Calculated properties

| Formula | Symmetry | Functional | Result |
|---|---|---|---|
| Sr2SnTeSe5 | No. 36 | r2SCAN+rVV10 | states at the Fermi level 0.11 per eV per atom |
| Rb3Sc3TiS8 | No. 166 | r2SCAN+rVV10 | electron mass (in the ab plane) 1.3 m_e; electron mass (along c) 2.7 m_e |
| LaSc2Ag2 | No. 127 | r²SCAN | mean Bader charge (La) 0.58 e; mean Bader charge (Sc) 1.35 e; mean Bader charge (Ag) -1.64 e |
| Nb4Ga2CN | P-3m1 | r²SCAN | mean interband ε2 from 800 to 2500 nm 31 |
| Cr(PO4)F | No. 2 | r2SCAN+U | elastic constant (C24) 17.2 GPa; elastic constant (C25) -7.7 GPa; elastic constant (C26) 15.0 GPa; elastic constant (C34) -5.4 GPa; elastic constant (C35) -23.7 GPa; elastic constant (C36) 9.9 GPa |
| RbFe2Cl6 | No. 5 | r2SCAN+U+rVV10 | hole mass (along c) 6.3 m_e |
| Ni3PtAl4 | No. 123 | r²SCAN | interband ε2 (0.5 eV) 49; interband ε2 (0.75 eV) 18; interband ε2 (1 eV) 7.6; interband ε2 (1.25 eV) 5.6; interband ε2 (1.5 eV) 5.3; interband ε2 (2 eV) 6.7 |
| Zr3MoRh2 | No. 123 | r²SCAN | mean Bader basin volume (Zr) 14.0 Å³; mean Bader basin volume (Mo) 21.7 Å³; mean Bader basin volume (Rh) 22.0 Å³ |
| Sc2Hf2O7 | No. 12 | r²SCAN | quadrupole coupling size (Hf) 1578 MHz; highest NQR line (Hf) 337 MHz |
| SrBr2·6H2O | No. 150 | r2SCAN+rVV10 | gap slope with pressure 101 meV/GPa; calculated gap slope with log volume -2.34 eV; calculated least direct gap slope with log volume -2.34 eV; hydrostatic bulk modulus 23.2 GPa |
| FrK2Ag3Bi2 | No. 166 | r2SCAN+rVV10 | mean Bader basin volume (Fr) 44.0 Å³; mean Bader basin volume (K) 22.7 Å³; mean Bader basin volume (Ag) 28.6 Å³; mean Bader basin volume (Bi) 45.7 Å³ |
| BaNb3O7N | Cm | r²SCAN | hole mass (along b) 1.9 m_e |